Formula; Symmetry; Method; Heat of formation [eV/atom]
ScTa2S4; Imm2; r2SCAN; -1.5
Rb2LiLuF6; Fm-3m; r2SCAN; -3.6
CaPd3Rh4O12; Im-3; r2SCAN; -1.0
Sc₃Ru₃Ga₂B; P6̄2m, hexagonal; r2SCAN; -0.7
MoCr₈; I4/mmm, tetragonal; r2SCAN; 0.1
Ba2La4Ti5O18; R3m; r2SCAN; -3.5
Rb₂HfO₂(OH)₂; C2/m, monoclinic; r2SCAN; -2.2
CeNiBiH2; P63/mmc; r2SCAN; -0.6
La2MgSb4; P-4m2; r2SCAN+rVV10; -1.0
Sr₂IrIn₆; P3̄m1, trigonal; r2SCAN; -0.4
BaCuFeF7; Cc; r2SCAN+U; -2.9
KRa₂Ni₂F₉; R3m, rhombohedral; r2SCAN+U; -3.2
GdHoCu₂O₂Se₂; P4mm, tetragonal; r2SCAN; -2.2
Pr₂WC₂; P4₂/mnm, tetragonal; r2SCAN; -0.3
C28H22Cd3O20P4; P-1; r2SCAN+rVV10; -0.7
Rb₃GdSb₂O₆; P3̄m1, trigonal; r2SCAN; -2.1
CsCe₂CuSeS₃; Cmcm, orthorhombic; r2SCAN+rVV10; -1.9
Ti2PtN; R-3m; r2SCAN; -1.4
RaRu₂Xe₅F₂₂; Fmmm, orthorhombic; r2SCAN; -1.6
PtSe2O5; C2/c; r2SCAN+rVV10; -0.7
CaCd4F10; I4/mmm; r2SCAN; -2.8
Y2CoIr4Si3; P-4m2; r2SCAN; -1.0
Y₂RhAl₃; R3̄m, rhombohedral; r2SCAN; -0.8
Hf₃PN₆; Cmc2₁, orthorhombic; r2SCAN; -1.4